Calculated properties

Task: estimate the HSE06+D3(BJ) result for a substitutional Al impurity at the Ga site (next to 1 Ga and 3 Se) in trigonal InGa3Se2S2 in P-3m1 (on 1 of 18 sublattice sites).
Answer: theoretical widest gap near the Fermi level 1.885 eV and theoretical gap between filled and empty levels 1.885 eV

Task: estimate the HSE06 hybrid DFT result for Sn substituting for P in Sc6P2As3Sb in C2/m (1 in 6).
Answer: density of states within about 0.4 eV of the Fermi level 0.157 states/eV per atom